Formula  Space group  Case  Functional  Ionization energy [eV]
Cu2GaAsSe4  I-42m  (100) face, 5.7 Å thick layer  DFT-r2SCAN  6.0
Rb4SSe  P4/mmm  (101) surface, 18.0 Å film  DFT-r2SCAN  3.1
NaLiO2  P63/mmc  (11-20) surface, 4.9 Å film  r2SCAN+D4  3.8
La2CoAlO6  R-3  (11-20) face, 8.0 Å thick layer  DFT-HSE06  6.8